Calculated properties

| crystal | symmetry | system | method | result |
|---|---|---|---|---|
| ScZr2N3 | P63mc | - | r2SCAN | bulk modulus K 242 GPa |
| NaIn3Se3 | #58 | - | r2SCAN+rVV10 | magnetic moment per atom 0.0 μB/atom |
| LaZrO3 | Pnma | - | r2SCAN | shear modulus G 58 GPa; Young's modulus 157 GPa |
| Be2GeSiN4(100) surface | #82 | - | r2SCAN | surface energy γ 3.8 J/m² |
| Ta2Te3O14 | P21/c | neutral O vacancy, O-rich | r2SCAN | energy of formation 2.4 eV |
| Cu5Sn4Sb2 | P-3m1 | - | r2SCAN+rVV10 | atomic volume 19 A^3/atom |
| Sn2IrO6 | #51 | - | r2SCAN | theoretical band gap Eg 0.0 eV |
| Ba3Sr6In2As6Te3 | Aem2 | - | HSE06 | theoretical direct gap Eg^dir 1.51 eV; theoretical Eg^SOC 1.40 eV |